Calculated properties

formula; symmetry; theory; result
PtCoTe4; C2/m, no. 12; r2SCAN+rVV10; "interband contribution to ε2 at 3 eV 12; interband contribution to ε2 at 5 eV 6.8"
Co2CeGe2; I4/mmm, no. 139; DFT (r2SCAN); "interband contribution to ε2 at 3 eV 9.9; interband contribution to ε2 at 5 eV 10"
CaScNi2Ge2; P-3m1; DFT (r2SCAN); "interband contribution to ε2 at 0.5 eV 34; interband contribution to ε2 at 0.75 eV 23; interband contribution to ε2 at 1 eV 9.9; interband contribution to ε2 at 1.25 eV 7.0; interband contribution to ε2 at 1.5 eV 14; interband contribution to ε2 at 2 eV 17"
La4CoAu2; C2/m; DFT (r2SCAN); "interband contribution to ε2 at 0.5 eV 88; interband contribution to ε2 at 0.75 eV 55; interband contribution to ε2 at 1 eV 37; interband contribution to ε2 at 1.25 eV 28; interband contribution to ε2 at 1.5 eV 22; interband contribution to ε2 at 2 eV 16"
Sc8CS3; R-3m, no. 166; DFT (r2SCAN); "interband contribution to ε2 at 3 eV 7.8; interband contribution to ε2 at 5 eV 6.3"
IrLa6P2Se3; C2/m, no. 12; r2SCAN+rVV10; "interband contribution to ε2 at 0.5 eV 40; interband contribution to ε2 at 0.75 eV 18; interband contribution to ε2 at 1 eV 7.9; interband contribution to ε2 at 1.25 eV 5.4; interband contribution to ε2 at 1.5 eV 3.7; interband contribution to ε2 at 2 eV 2.0"
La5CS4; I4/m; DFT (r2SCAN); "interband contribution to ε2 at 0.5 eV 12; interband contribution to ε2 at 0.75 eV 3.7; interband contribution to ε2 at 1 eV 1.5; interband contribution to ε2 at 1.25 eV 0.91; interband contribution to ε2 at 1.5 eV 1.7; interband contribution to ε2 at 2 eV 3.1"
Hf2Ti3Si4; P21/c; DFT (r2SCAN); "interband contribution to ε2 at 0.5 eV 57; interband contribution to ε2 at 0.75 eV 32; interband contribution to ε2 at 1 eV 24; interband contribution to ε2 at 1.25 eV 21; interband contribution to ε2 at 1.5 eV 21; interband contribution to ε2 at 2 eV 18"
ZrY2Rb3S6; C2/m, no. 12; r2SCAN+rVV10; "interband contribution to ε2 at 3 eV 0.45; interband contribution to ε2 at 5 eV 3.1"
Ca2ScIn3; Cmmm; DFT (r2SCAN); "interband contribution to ε2 at 3 eV 10; interband contribution to ε2 at 5 eV 5.6"
Mg5Pd2Pt; Pbam; DFT (r2SCAN); "interband contribution to ε2 at 0.5 eV 148; interband contribution to ε2 at 0.75 eV 79; interband contribution to ε2 at 1 eV 41; interband contribution to ε2 at 1.25 eV 22; interband contribution to ε2 at 1.5 eV 14; interband contribution to ε2 at 2 eV 9.9"
Pt6MnMg; P4/mmm, no. 123; DFT (r2SCAN); "interband contribution to ε2 at 0.5 eV 54; interband contribution to ε2 at 0.75 eV 58; interband contribution to ε2 at 1 eV 44; interband contribution to ε2 at 1.25 eV 33; interband contribution to ε2 at 1.5 eV 28; interband contribution to ε2 at 2 eV 23"
NbRuO4; I4_1md, no. 109; DFT (r2SCAN); "interband contribution to ε2 at 0.5 eV 11; interband contribution to ε2 at 0.75 eV 11; interband contribution to ε2 at 1 eV 10; interband contribution to ε2 at 1.25 eV 4.0; interband contribution to ε2 at 1.5 eV 1.5; interband contribution to ε2 at 2 eV 5.1"
Zn2YSr; P4/mmm, no. 123; DFT (r2SCAN); "interband contribution to ε2 at 0.5 eV 43; interband contribution to ε2 at 0.75 eV 46; interband contribution to ε2 at 1 eV 22; interband contribution to ε2 at 1.25 eV 14; interband contribution to ε2 at 1.5 eV 13; interband contribution to ε2 at 2 eV 13"
AmCsSe2; R-3m, no. 166; r2SCAN+rVV10; "interband contribution to ε2 at 3 eV 1.3; interband contribution to ε2 at 5 eV 5.5"
Rh4YO8; R-3m, no. 166; DFT (r2SCAN); "interband contribution to ε2 at 3 eV 5.7; interband contribution to ε2 at 5 eV 4.3"